DFT results

[rev-vdW-DF2] V3ZrS8 in R-3m: atomic volume = 18.7 Å3/atom
[GGA-PBEsol] lanthanum yttriate in #74: bulk elastic modulus = 137 GPa
[GGA-PBEsol] AlB₂N₃ in #36: lowest optical-branch frequency at the BZ center (negative for an imaginary mode) = 314.9 cm⁻¹, average high-frequency dielectric constant = 4.756, polarization-averaged long-wavelength refractive index = 2.181
[GGA-PBEsol] Ge5Se7 in C2/m, +1% uniaxial strain along [100] (remark: doubtful): average DOS within approximately ±0.4 eV of the Fermi level = 0.357 states/eV per atom
[LDA] Mo₃Se₄ in #166 (remark: not the ground state; doubtful: it includes the strain energy of another functional's geometry): ΔEf = 0.28 eV/atom
[r²SCAN] In4GaP5 in R-3m: atomic volume = 19.9 Å3/atom
[DD-RSH-CAM] C₅H₁₂S₄ in #82: calculated band gap = 7.37 eV
[HISS] ordered PdIrSi₀.₇₅Ge₀.₂₅ in #107: calculated band gap = 0.00 eV